With LDA, we obtain for a (001) slab of Pd2Al (t ≈ 15 Å, outermost Pd atoms replaced with Pt) (remark: doubtful) a density of states within about 0.2 eV of the Fermi energy of 0.291 states/eV per atom.
Calculations on V4AuAsN2 in P-6m2 with PBEsol yield a density of states within about 0.2 eV of the Fermi energy of 0.786 states/eV per atom, an arithmetic mean of the Voigt and Reuss shear moduli of 94.23 GPa, a VRH-averaged elastic modulus E of 247.6 GPa, an elastic constant C11 of 338.8 GPa, an elastic constant C12 of 143.3 GPa and an elastic constant C13 of 172.1 GPa.
With HSE06, we obtain for a tetragonal ordered Mg0.5Zn0.5Sc(110) slab in P4mm, no. 99 (slab thickness = 4.4 Å) a density of states within about 0.2 eV of the Fermi energy of 0.706 states/eV per atom.
With TM, we obtain for a tetragonal ScHfIr2(110) slab in P4/mmm, no. 123 (slab thickness = 11.0 Å) a density of states within about 0.2 eV of the Fermi energy of 0.696 states/eV per atom.
Calculations on tetragonal Rh2Pt3 in I4/mmm, no. 139 with LDA yield a density of states within about 0.2 eV of the Fermi energy of 1.797 states/eV per atom.
Calculations on a tetragonal HfTiNbSn(110) slab in P4mm, no. 99 (slab thickness = 12.3 Å) with r2SCAN+SOC yield a density of states within about 0.2 eV of the Fermi energy of 0.926 states/eV per atom.
Calculations on the (010) surface of Ti3Ir in Immm (8.8 Å film) with HSE03 yield a density of states within about 0.2 eV of the Fermi energy of 0.904 states/eV per atom.
With TM, we obtain for a (100) film of CrB (about 9 Å thick) a density of states within about 0.2 eV of the Fermi energy of 0.777 states/eV per atom.
With r2SCAN, we obtain for an orthorhombic PdZn5(110) slab in Amm2, no. 38 (slab thickness = 3.5 Å) (remark: doubtful) a density of states within about 0.2 eV of the Fermi energy of 0.353 states/eV per atom.
With r2SCAN, we obtain for an orthorhombic MnFe2Co3(010) slab in Cmmm, no. 65 (slab thickness = 6.0 Å) a density of states within about 0.2 eV of the Fermi energy of 0.737 states/eV per atom, a spin polarization near E_F of -60.23 % and a maximum spin magnetic moment on a single atom of 3.518 μB.
Calculations on the (100) surface of Fe4Co4Ni5 in I4/m (8.9 Å film) with r2SCAN yield a density of states within about 0.2 eV of the Fermi energy of 0.569 states/eV per atom, a spin polarization near E_F of -57.04 % and a maximum spin magnetic moment on a single atom of 3.330 μB.
Calculations on a monoclinic Sr2Ni2Sn2N(010) slab in C2/m, no. 12 (slab thickness = 10.4 Å) with PBEsol yield a density of states within about 0.2 eV of the Fermi energy of 0.527 states/eV per atom.